Ti5PdZn4 [Pmmm] | r²SCAN | mean atoms-in-molecules (AIM) charge on Ti 1.05 e | mean atoms-in-molecules (AIM) charge on Pd -1.42 e | mean atoms-in-molecules (AIM) charge on Zn -0.96 e
SnGa3Y2 [Pmm2] | r²SCAN | mean atoms-in-molecules (AIM) charge on Y 1.59 e | mean atoms-in-molecules (AIM) charge on Ga -0.74 e | mean atoms-in-molecules (AIM) charge on Sn -0.97 e
SnPd2BaS4 [I-42m] | r²SCAN | mean atoms-in-molecules (AIM) charge on Ba 1.50 e | mean atoms-in-molecules (AIM) charge on Pd 0.21 e | mean atoms-in-molecules (AIM) charge on Sn 1.45 e | mean atoms-in-molecules (AIM) charge on S -0.85 e
AuNi2La [Pmma] | r²SCAN | mean atoms-in-molecules (AIM) charge on La 1.49 e | mean atoms-in-molecules (AIM) charge on Ni -0.24 e | mean atoms-in-molecules (AIM) charge on Au -1.00 e
Ni3Cu [R-3m] | r²SCAN | mean atoms-in-molecules (AIM) charge on Ni -0.01 e | mean atoms-in-molecules (AIM) charge on Cu 0.02 e
C2H8AuBrN4S2 [C2/c] | r2SCAN+rVV10 | mean atoms-in-molecules (AIM) charge on Au 0.10 e | mean atoms-in-molecules (AIM) charge on C 1.06 e | mean atoms-in-molecules (AIM) charge on N -1.30 e | mean atoms-in-molecules (AIM) charge on H 0.47 e | mean atoms-in-molecules (AIM) charge on S -0.02 e | mean atoms-in-molecules (AIM) charge on Br -0.75 e
C23H28N2O5 [C2] | r2SCAN+rVV10 | mean atoms-in-molecules (AIM) charge on C 0.28 e | mean atoms-in-molecules (AIM) charge on H 0.08 e | mean atoms-in-molecules (AIM) charge on O -1.21 e | mean atoms-in-molecules (AIM) charge on N -1.30 e
Cu2PtSr [R3m] | r²SCAN | mean atoms-in-molecules (AIM) charge on Sr 1.40 e | mean atoms-in-molecules (AIM) charge on Pt -1.19 e | mean atoms-in-molecules (AIM) charge on Cu -0.11 e
AgZn4In [F-43m] | r²SCAN | mean atoms-in-molecules (AIM) charge on Ag -0.15 e | mean atoms-in-molecules (AIM) charge on Zn -0.02 e | mean atoms-in-molecules (AIM) charge on In 0.24 e
SnPdSe [Pca2_1] | r²SCAN | mean atoms-in-molecules (AIM) charge on Pd -0.31 e | mean atoms-in-molecules (AIM) charge on Sn 0.83 e | mean atoms-in-molecules (AIM) charge on Se -0.51 e
ZnCdHgF6 [P-31c] | r²SCAN | mean atoms-in-molecules (AIM) charge on Hg 1.34 e | mean atoms-in-molecules (AIM) charge on Cd 1.54 e | mean atoms-in-molecules (AIM) charge on Zn 1.52 e | mean atoms-in-molecules (AIM) charge on F -0.73 e
YErNa2Te4 [P2/m] | r2SCAN+rVV10 | mean atoms-in-molecules (AIM) charge on Na 0.85 e | mean atoms-in-molecules (AIM) charge on Er 1.81 e | mean atoms-in-molecules (AIM) charge on Y 1.88 e | mean atoms-in-molecules (AIM) charge on Te -1.35 e
Sr2Rh4SbAs3 [P-4m2] | r²SCAN | mean atoms-in-molecules (AIM) charge on Sr 1.40 e | mean atoms-in-molecules (AIM) charge on Rh -0.52 e | mean atoms-in-molecules (AIM) charge on Sb 0.26 e | mean atoms-in-molecules (AIM) charge on As -0.32 e
Mg(O2)F2 [C2/m] | r2SCAN+rVV10 | mean atoms-in-molecules (AIM) charge on Mg 1.79 e | mean atoms-in-molecules (AIM) charge on O 0.00 e | mean atoms-in-molecules (AIM) charge on F -0.89 e
Pd2IrMgB [P4/mmm] | r²SCAN | mean atoms-in-molecules (AIM) charge on Mg 1.64 e | mean atoms-in-molecules (AIM) charge on Ir -0.89 e | mean atoms-in-molecules (AIM) charge on Pd -0.43 e | mean atoms-in-molecules (AIM) charge on B 0.12 e
Mn2Cr13S20 [P-1] | r²SCAN | mean atoms-in-molecules (AIM) charge on Mn 1.28 e | mean atoms-in-molecules (AIM) charge on Cr 1.36 e | mean atoms-in-molecules (AIM) charge on S -1.01 e
GaLa2CaN [P4/mmm] | r2SCAN+rVV10 | mean atoms-in-molecules (AIM) charge on Ca 1.30 e | mean atoms-in-molecules (AIM) charge on La 1.35 e | mean atoms-in-molecules (AIM) charge on Ga -2.11 e | mean atoms-in-molecules (AIM) charge on N -1.89 e
CdRuY4 [F-43m] | r²SCAN | mean atoms-in-molecules (AIM) charge on Y 1.10 e | mean atoms-in-molecules (AIM) charge on Ru -2.83 e | mean atoms-in-molecules (AIM) charge on Cd -1.50 e
PbTe3 [I4/mmm] | r2SCAN+rVV10 | mean atoms-in-molecules (AIM) charge on Pb 0.65 e | mean atoms-in-molecules (AIM) charge on Te -0.22 e
NiSiF6 [R-3] | r2SCAN+U | mean atoms-in-molecules (AIM) charge on Ni 1.57 e | mean atoms-in-molecules (AIM) charge on Si 3.42 e | mean atoms-in-molecules (AIM) charge on F -0.83 e
Au4Ag2Ba3 [C2/m] | r²SCAN | mean atoms-in-molecules (AIM) charge on Ba 1.35 e | mean atoms-in-molecules (AIM) charge on Ag -0.38 e | mean atoms-in-molecules (AIM) charge on Au -0.82 e
Zn3Sr4Sb8 [I-42m] | r2SCAN+rVV10 | mean atoms-in-molecules (AIM) charge on Sr 1.40 e | mean atoms-in-molecules (AIM) charge on Zn 0.22 e | mean atoms-in-molecules (AIM) charge on Sb -0.78 e
SrIrGa6 [P4/mmm] | r²SCAN | mean atoms-in-molecules (AIM) charge on Sr 1.35 e | mean atoms-in-molecules (AIM) charge on Ir -1.40 e | mean atoms-in-molecules (AIM) charge on Ga 0.01 e
Sn3PtNi2La3 [P-62m] | r²SCAN | mean atoms-in-molecules (AIM) charge on La 1.35 e | mean atoms-in-molecules (AIM) charge on Ni -0.91 e | mean atoms-in-molecules (AIM) charge on Pt -1.42 e | mean atoms-in-molecules (AIM) charge on Sn -0.27 e